First-principles data

transition state of the gas-phase oxidative addition Rh(C2H4)2(acac) + CH4 → RhH(C2H4)2(acac)(CH3), singlet path; acac: acetylacetonate by ωB97X-D3(BJ) => C-H distance (breaking bond) 1.57 angstrom, Mayer bond order of the breaking C–H bond 0.34, d(Rh–C) of the forming bond 2.13 angstrom, forming-bond Rh-C Mayer BO 0.71, d(Rh–H) of the forming bond 1.55 angstrom, forming-bond Rh-H Mayer BO 0.64
bimolecular gas-phase abstraction step F + Al(C2H5)3 → Al(C2H4)(C2H5)2 + HF by ωB97X-D3(BJ) => length of the reacting C–H bond in the first reactant 1.10 angstrom, Mayer bond index for the C-H bond that reacts in the first reactant 0.96, Hirshfeld charge of Al in the first reactant 0.57 e, Hirshfeld charge q(C) at the first reactant's reaction site -0.12 e
vapor-phase oxidative addition (OA) step RuCl2(CO)2 + CH4 → RuH(CH3)Cl2(CO)2 by ωB97X-D3(BJ) (remark: a species has a lower, rearranged form) => r(C···H) in the product (cleaved bond) 3.31 angstrom, residual C···H Mayer bond order in the product after cleavage of that bond 0.00, new Ru–C bond length in the product 2.11 angstrom, Mayer bond order of the new Ru-C bond in the product 1.00, new Ru–H bond length in the product 1.55 angstrom, Mayer bond order of the new Ru-H bond in the product 0.85
transition state of the gas-phase abstraction Rh(acac)3 + CH3 → Rh(CH3C(O)CHC(CH2)O)(acac)2 + CH4, doublet path; acac: acetylacetonate by ωB97X-D3(BJ) => C-H distance (breaking bond) 1.30 angstrom, Mayer bond order of the breaking C–H bond 0.56, d(C–H) of the forming bond 1.40 angstrom, forming-bond C-H Mayer BO 0.49
transition state of the gas-phase abstraction Cu(hfac)(cod) + OH → Cu(cyclo[CH2CH2CHCHCH2CHCHCH])(hfac) + H2O, doublet path; cod: 1,5-cyclooctadiene, hfac: hexafluoroacetylacetonate by ωB97X-D3(BJ) => C-H distance (breaking bond) 1.34 angstrom, Mayer bond order of the breaking C–H bond 0.55, d(O–H) of the forming bond 1.30 angstrom, forming-bond O-H Mayer BO 0.37
transition state of the gas-phase abstraction Ti(N(CH3)2)2Cl2 + CH3 → Ti(CH3NCH2)(N(CH3)2)Cl2 + CH4, reaction path with 2S+1 = 2 by ωB97X-D3(BJ) => C-H distance (breaking bond) 1.27 angstrom, Mayer bond order of the breaking C–H bond 0.60, d(C–H) of the forming bond 1.46 angstrom, forming-bond C-H Mayer BO 0.43
reactant complex of the gas-phase abstraction Ru(C2H5)Cp(CO)2 + O → Ru(C2H4)Cp(CO)2 + OH, triplet spin state by ωB97X-D3(BJ) => distance between the C and H atoms whose bond is broken in the reaction 1.10 angstrom, C-H MBO (bond broken on reaction) 0.97, O-H internuclear distance for the bond formed in going from reactants to products 5.28 angstrom, bond order (Mayer) of the O–H bond formed on going from reactants to products 0.00
entrance-channel complex of the gas-phase Ti(CH3)Cl3 + CH3 → Ti(CH2)Cl3 + CH4 abstraction, S = 1/2 by ωB97X-D3(BJ) => distance between the C and H atoms whose bond is broken in the reaction 1.10 angstrom, C-H MBO (bond broken on reaction) 0.91, C-H internuclear distance for the bond formed in going from reactants to products 2.79 angstrom, bond order (Mayer) of the C–H bond formed on going from reactants to products 0.00